Computed values

1. splitting of the Si–Si bond of the SiGe model cluster SiF3-Si(SiH3)(GeH3)2 in water with OH⁻ as the etching species, 3 further explicit waters, etchant at 1 mol/L, associative path: ωB97M-V/SMD//B3LYP-D4 (remark: this method missed its lab check; no saddle was found, so a constrained structure stands in for it) Gibbs free energy of the first transition state (Si-O bond formation and H transfer) relative to the separated reactants at 25 °C 35.9 kJ/mol